Calculated properties

TaNbC2 [R-3m], neutral Ta_Nb, 28-atom supercell | PBE | average DOS within approximately ±0.4 eV of the Fermi level 0.337 states/eV per atom
Cu2CdSnTe2S2 [Fmm2] | r2SCAN+rVV10 | calculated E_gap (HOMO-LUMO) 0.042 eV
In2GaAl2P5 [Cm], neutral Va_P (site 1 of 5), 30-atom supercell | PBEsol+D3 | calculated E_gap (HOMO-LUMO) 0.000 eV
hcp Ru, (0001) facet, film thickness 6.4 Å | PBEsol | average DOS within approximately ±0.2 eV of the Fermi level 0.914 states/eV per atom